Simulation summary

Within PET-OMat-S (machine-learned potential), C1 Ga1 Ta1 Zr1 [P-3m1] (P-3m1-ordered, unlike-pair fraction 0%) is found to have a volume of 15.6 Å^3/atom.
Ba1 H1 I1 O1 [P6_3mc] was studied in SevenNet-0 (machine-learned potential), where its volume equals 27.4 Å^3/atom.